Simulation summary

GGA-PBEsol run on DyNi2Ge2 (I4/mmm), Si substituting for Ge, 25% Si finished: mean density of states in a window of roughly ±0.4 eV centred on E_F = 1.551 states/eV per atom, degree of spin polarisation around E_F = -56.73 %, total spin moment m_s of the cell = 9.711 μB, largest atomic spin magnetic moment = 4.757 μB
MVS run on TaWV2S8 (P3m1) finished: mean density of states in a window of roughly ±0.4 eV centred on E_F = 0.273 states/eV per atom, degree of spin polarisation around E_F = -37.21 %, largest atomic spin magnetic moment = 0.949 μB
vdW-DF-cx run on HfTiPt2Se8 (P2/m), V(Se) (q = 0) (site 2 of 4), 24-atom host supercell finished: mean density of states in a window of roughly ±0.4 eV centred on E_F = 0.340 states/eV per atom
HSE run on AgCu5Sn2 (Pmm2), Sb(Sn) (site 2 of 2), 25% Sb doping finished: mean density of states in a window of roughly ±0.4 eV centred on E_F = 0.188 states/eV per atom
HSE run on BaCu2P4 (Fddd) finished: mean density of states in a window of roughly ±0.4 eV centred on E_F = 0.069 states/eV per atom
GGA-PBEsol run on Sc4CoNi3 (P4/mmm), Fe(Ni) (site 2 of 2), site fraction 1/12 finished: mean density of states in a window of roughly ±0.4 eV centred on E_F = 0.656 states/eV per atom, degree of spin polarisation around E_F = 2.26 %, largest atomic spin magnetic moment = 0.436 μB
HSE12s run on Ba3SrAu4 (Im-3m) finished: mean density of states in a window of roughly ±0.4 eV centred on E_F = 0.681 states/eV per atom
GGA-PBEsol run on HfRhGe (P31m), neutral Rh-on-Hf antisite, 27-atom cell finished: mean density of states in a window of roughly ±0.4 eV centred on E_F = 0.554 states/eV per atom
GGA-PBEsol run on PtSbSe (P3m1), Ge(Sb), site fraction 1/9 finished: mean density of states in a window of roughly ±0.4 eV centred on E_F = 0.449 states/eV per atom
r²SCAN run on cubic Mn2RuSn (F-43m) (remark: doubtful: the run may have ended in a false, metastable or unconverged electronic or spin state) finished: mean density of states in a window of roughly ±0.4 eV centred on E_F = 0.420 states/eV per atom, degree of spin polarisation around E_F = 19.02 %, largest atomic spin magnetic moment = 4.001 μB
r²SCAN run on In2AlSb3 (Cmc21), Mg substituting for Al, 1 in 4 finished: mean density of states in a window of roughly ±0.4 eV centred on E_F = 0.286 states/eV per atom
AM05 run on Ti2Pt3Ni3 (Pmmm) finished: mean density of states in a window of roughly ±0.4 eV centred on E_F = 0.589 states/eV per atom
HISS run on Ca2ZnGa3Al4 (P-4m2), Al(Ga) (q = 0) (4-fold site), 30-atom host supercell finished: mean density of states in a window of roughly ±0.4 eV centred on E_F = 0.188 states/eV per atom
GGA-PBEsol run on CuCoNiS4 (Imma), Ni(S) (q = 0) (next to 1 Co, 1 Cu and 2 Ni), 28-atom host supercell finished: mean density of states in a window of roughly ±0.4 eV centred on E_F = 0.444 states/eV per atom
GGA-PBEsol run on Ta2VSi2 (P4/mbm), Hf substituting for V, 1 in 6 finished: mean density of states in a window of roughly ±0.4 eV centred on E_F = 0.623 states/eV per atom
GGA-PBEsol run on Sc2Zn2Sn (P4/mbm), neutral Sc vacancy, 30-atom cell finished: mean density of states in a window of roughly ±0.4 eV centred on E_F = 0.627 states/eV per atom